Calculated properties

[r2SCAN+rVV10] La2ThB6C3 [R-3m]: volume = 12.6 A^3/atom
[GGA-PBEsol] La5Mg [Cmmm, orthorhombic]: volume = 32.2 A^3/atom